Ta2O4ICl (Amm2) by r2SCAN meta-GGA => energy of formation -2.49 eV per atom
RhBe6 (P-6m2) by r2SCAN meta-GGA => energy of formation -0.29 eV per atom
rhombohedral KZn2(BO3)Br2 (No. 155) by r2SCAN meta-GGA => energy of formation -1.93 eV per atom
C14 Laves phase KNa$_{2}$ by r2SCAN meta-GGA => energy of formation 0.00 eV per atom [lab value: formation enthalpy -3.01 kJ/mol (C14)]